Calculated properties

According to SOGGA11, a neutral platinum vacancy defect in tetragonal PtCo₃ (#139) (32-atom simulation cell, Co-rich chemical potentials) (remark: doubtful: it includes the strain energy of another functional's geometry) has a ΔEf of 1.51 eV.

At the vdW-DF level, S substituting for O (next to 4 Lu) in Lu2Ir2O7 (Fd-3m) (1 in 28) (remark: doubtful: it includes the strain energy of another functional's geometry) shows a substitution energy E_sub of 5.21 eV.

According to DFT (r2SCAN), a neutral potassium vacancy defect (11-fold site) in orthorhombic NbK₇As₄ (#31) (24-atom simulation cell, with respect to the elemental phases) has a ΔEf of 1.40 eV.

According to DFT (r2SCAN), the (11-20) surface of NaRhS2 (P-3m1) (5.4 Å film) has a calculated band gap of 0.00 eV.

At the DFT (r2SCAN) level, orthorhombic WP₂ (#36) shows a mean density of states in a window of roughly ±0.4 eV centred on EF of 0.164 states/eV per atom.

At the hybrid DFT (HSE06) level, a substitutional tantalum impurity at the zirconium site in tetragonal Pd₅ZrAs (#123) (1 in every 4 substituted) shows a substitution energy E_sub of 2.00 eV.

According to DFT (r2SCAN), Zr3Ag3S8 (R-3m) has a cell length a of 7.586 Å and a c-axis lattice parameter of 18.81 Å.

At the DFT (r2SCAN) level, monoclinic Nb₂Ta₂CN₃ (#8) shows a mean density of states in a window of roughly ±0.4 eV centred on EF of 0.305 states/eV per atom.

According to PET-OMat-S (machine-learned potential), orthorhombic VTiHfSi₂Ge (#59) has a formation energy from the elements of -0.37 eV atom⁻¹.

According to PET-OMAD-S (machine-learned potential), the (110) surface of MgSc2Ir (P4/mmm) (8.8 Å film) has a surface energy γ of 1.13 J/m².

At the DFT-PBEsol level, a neutral indium vacancy defect in hexagonal In₃Ir₂Sc₃ (#189) (24-atom simulation cell, with respect to the elemental phases) shows a ΔEf of 1.94 eV.

At the DFT-PBEsol level, rhombohedral ordered Sr₀.₅Ca₀.₅TiF₆ (#166) shows a mean atomic volume of 12.4 A^3/atom.